Calculated properties

## non-crystalline Ga2O3, O atom (bonded to 3 Ga; 3.96 Å from the defect) at an O vacancy (charge +2; the missing O was bonded to 3 Ga; nearest metals Ga at 1.6 Å, Ga at 2.1 Å, Ga at 2.2 Å, Ga at 3.1 Å and Ga at 3.3 Å)
HSE06 on r2SCAN geometries results
remark: such values missed their lab check; a learned potential made the glass; includes a lasting rearrangement of the glass
electric quadrupole coupling constant C_Q of the O-17 nucleus: -5.69 MHz